{"compound": "a-SiO2 (1.4 free OH nm⁻²)", "system": "etch step (*O)SiF3 + HF(g) + H2O(g) → *OH + H2O(g) + SiF4(g) (HF breaking the last Si-O back bond, with H2O as the proton's relay; once the site has reacted with 2 HF), at the silicon atom originally bound to fluorine at 1.56, 1.57 and 1.58 Å and to oxygen at 1.59 Å, with the 1.59 Å bond being cleaved, 1.45 nm² slab model", "method": "rev-vdW-DF2//r2SCAN+rVV10", "remark": "r2SCAN+rVV10 missed its lab check on barriers; a higher saddle may lie on the way; a lower adsorbed state, with the proton already passed, may exist; one patch of a glass that a learned potential made; one site of one small amorphous model; the saddle covers only a later part of the step; the surface is metastable, as it has a lower form", "intrinsic activation barrier (referenced to the adsorbed reactants) [eV]": 0.93, "ΔE_overall (maximum of later-state minus earlier-state energy, incl. desorption) [eV]": 1.47}
{"compound": "amorphous Si3N4, surface groups: 4.3 NH2/nm² + 4.3 NH/nm²", "system": "reaction BuCCH → C6H10* (in which the surface's Si-N bond parts; BuCCH = 1-hexyne), 1.16 nm² supercell", "method": "HSE06-D3(BJ)//r2SCAN+rVV10", "remark": "r2SCAN+rVV10 missed its lab check on barriers; its edge-sharing tetrahedra may be unusually reactive; one patch of a glass that a learned potential made; the slab has a lower form", "ΔE‡ (from the adsorbed state) [eV]": 2.21, "apparent activation energy relative to the separated reactants [eV]": 1.34}
{"compound": "H-terminated Si(100)-(2×1), one H per surface dimer atom", "system": "reaction Si-H* + AcOH → Si-OAc* + H2 (AcOH = acetic acid), 1.18 nm² supercell", "method": "ωB97M-V//r2SCAN+rVV10", "remark": "r2SCAN+rVV10 missed its lab check on barriers", "ΔE‡ (from the adsorbed state) [eV]": 1.42, "apparent activation energy relative to the separated reactants [eV]": 0.99}
{"compound": "otherwise H-terminated Si(001)-(2×1)", "system": "reaction SiHCl3(g) → SiCl3* + H* (dissociative adsorption) at the two atoms of one dimer (bare Ge and bare Ge), 2.36 nm² surface cell", "method": "r2SCAN+rVV10", "remark": "this method missed its lab check on barriers", "transition-state energy relative to the adsorbed state [eV]": 0.51, "TS energy vs. separated reactants [eV]": 0.16, "barrier for the reverse reaction [eV]": 2.16, "ΔE‡_overall, largest rise from any state to a subsequent one [eV]": 0.51}